crystal & case & theory & remark & result \\
\hline
Pt at an Ru site in a-Ru$_{50}$Ti$_{50}$ & averaged over sites & r2SCAN meta-GGA & not checked against measurements; a learned potential made the glass & formation energy of the substitutional atom, bulk Pt and Ru references -0.92 eV \\
Ag_Ti in C49-TiSi$_{2}$(021) (Si termination, site depth 1.3 Å) & lattice parameters a < c < b, relaxed Ag sits off-site & BEEF-vdW on rescaled rev-vdW-DF2 geometries & the same calculation in rev-vdW-DF2 missed its lab check on pure metals; the real surface would probably be partly covered by its own adatoms & Ag-for-Ti substitution energy vs. solid silver and titanium 2.58 eV; solute segregation energy (zero at the corresponding site 4.5 Å deep, negative where this site is more stable) -1.80 eV \\
N-terminated ε-TaN(10$\bar{1}$1) surface with one N atom 2.4 Å below it replaced by Zn & - & r2SCAN+rVV10 on rescaled rev-vdW-DF2 geometries & the same calculation in rev-vdW-DF2 missed its lab check on pure metals & substitutional energy of Zn in place of N (Zn from bulk Zn, N to NH$_{3}$ gas − 3/2 H$_{2}$) 6.69 eV; solute segregation energy (zero at the corresponding site 4.8 Å deep, negative where this site is more stable) -1.05 eV \\
Bi at an Ta site in a-Ta$_{50}$Si$_{20}$N$_{30}$ & averaged over sites & RPBE on r2SCAN geometries & not checked against measurements; a learned potential made the glass & formation energy of the substitutional atom, bulk Bi and Ta references 3.52 eV \\
Mo substituting for one Si atom at a depth of 3.3 Å in Ni/Si-terminated NiSi(010) & cell edges b₀ < a₀ < c₀ & r2SCAN+rVV10 on rescaled rev-vdW-DF2 geometries & the same calculation in rev-vdW-DF2 missed its lab check on pure metals & Mo-for-Si substitution energy vs. solid molybdenum and silicon 2.15 eV; solute segregation energy (zero at the corresponding site 5.0 Å deep, negative where this site is more stable) -0.92 eV \\
one Nb atom filling a single Ta vacancy 3.3 Å beneath the Si-terminated (10$\bar{1}$2) facet of TaSi$_{2}$ & - & RPBE on rescaled rev-vdW-DF2 geometries & the same calculation in rev-vdW-DF2 missed its lab check on pure metals & Nb-for-Ta substitution energy vs. solid niobium and tantalum -0.22 eV; solute segregation energy (zero at the corresponding site 4.2 Å deep, negative where this site is more stable) 0.01 eV \\
one Si atom filling a single Ni vacancy 4.3 Å beneath the Al-terminated (100) facet of NiAl & - & rev-vdW-DF2 & this method missed its lab check on pure metals; the clean slab may be magnetic & E$_{f}$(Si_Ni) vs. solid Si and FM bulk Ni 2.23 eV \\
substitutional Sc impurity at a lattice site 4.6 Å beneath the (10$\bar{1}$0) surface of Ru & - & RPBE on rescaled rev-vdW-DF2 geometries & the same calculation in rev-vdW-DF2 missed its lab check on pure metals & Sc-for-Ru substitution energy vs. solid scandium and ruthenium -0.23 eV \\
Be at an Ta site in a-Ta$_{4}$N & averaged over sites & r2SCAN meta-GGA & not checked against measurements; a learned potential made the glass & formation energy of the substitutional atom, bulk Be and Ta references 0.74 eV \\
V at an Ta site in a-TaB$_{2}$ & averaged over sites & PBEsol on r2SCAN geometries & not checked against measurements; a learned potential made the glass & formation energy of the substitutional atom, bulk V and Ta references 0.06 eV \\
Pd(100) with one top-layer Pd atom replaced by H & H off-centre in the vacancy, vacancy formation energy included & BEEF-vdW on rescaled rev-vdW-DF2 geometries & the same calculation in rev-vdW-DF2 missed its lab check on pure metals & E$_{subst}$(H_Pd) relative to ½ H$_{2}$(g) and Pd(s) 0.33 eV; solute segregation energy (zero at the corresponding site 3.9 Å deep, negative where this site is more stable) -0.70 eV \\
Rh(100) with one top-layer Rh atom replaced by Zr & - & r2SCAN+rVV10 on rescaled rev-vdW-DF2 geometries & the same calculation in rev-vdW-DF2 missed its lab check on pure metals & Zr-for-Rh substitution energy vs. solid zirconium and rhodium -2.79 eV; solute segregation energy (zero at the corresponding site 3.7 Å deep, negative where this site is more stable) -0.69 eV \\